Computed values

1. Mg<sub>2</sub>Pt<sub>3</sub>As (space group R-3m): DFT-LDA N(E) within ~0.2 eV of E<sub>F</sub> 0.321 states/eV per atom
2. SrLaIr2P2 (space group P-3m1): vdW-DF3-opt2 N(E) within ~0.2 eV of E<sub>F</sub> 0.830 states/eV per atom
3. L11 PtPd (space group R-3m): GGA-PBEsol N(E) within ~0.2 eV of E<sub>F</sub> 1.890 states/eV per atom, mean Fermi velocity ⟨v<sub>F</sub>⟩ 3.525 10⁵ m/s
4. Rh4AgLi (space group Pmmm): revTPSS N(E) within ~0.2 eV of E<sub>F</sub> 1.148 states/eV per atom
5. NiCuAl<sub>2</sub> (space group R3m): DFT-LDA N(E) within ~0.2 eV of E<sub>F</sub> 0.429 states/eV per atom, mean Fermi velocity ⟨v<sub>F</sub>⟩ 5.225 10⁵ m/s
6. CuVO<sub>3</sub> (space group Cmcm): GGA-PBEsol N(E) within ~0.2 eV of E<sub>F</sub> 0.296 states/eV per atom
7. Al<sub>4</sub>Se<sub>3</sub>S<sub>2</sub> (space group C2/m): HSE N(E) within ~0.2 eV of E<sub>F</sub> 0.193 states/eV per atom
8. TiMoN (space group P4/nmm), on the lattice of HfMoN: r²SCAN+SOC N(E) within ~0.2 eV of E<sub>F</sub> 0.606 states/eV per atom
9. Ta3Ni (space group Pm-3n), on the lattice of Ta3Pd: TM N(E) within ~0.2 eV of E<sub>F</sub> 1.050 states/eV per atom, max. atomic spin moment m<sub>s</sub> 0.000 μB
10. RuCoAl (space group Cmcm), -0.8% biaxial strain in the (001) plane: r²SCAN N(E) within ~0.2 eV of E<sub>F</sub> 0.655 states/eV per atom, spin polarisation of the electronic states near the Fermi level -45.10 %, max. atomic spin moment m<sub>s</sub> 2.081 μB, strain energy 2.044 meV per atom, mean in-plane normal stress in the tension-positive convention -3.123 GPa
11. Gd3C (space group Immm): PBEsol+SOC N(E) within ~0.2 eV of E<sub>F</sub> 1.112 states/eV per atom, max. atomic spin moment m<sub>s</sub> 6.929 μB, largest absolute orbital contribution to an atom's magnetic moment 0.028 μB
12. BaCuIn (space group P-6m2): SG4 N(E) within ~0.2 eV of E<sub>F</sub> 0.695 states/eV per atom, mean Fermi velocity ⟨v<sub>F</sub>⟩ 5.105 10⁵ m/s, intraband plasma frequency ω<sub>p</sub> (isotropic average) 4.640 eV, basal-plane Drude plasma energy ħω_p 4.782 eV, c-axis unscreened plasma energy 4.342 eV, bulk resistivity × MFP, directional mean 14.72 10⁻¹⁶ Ω m²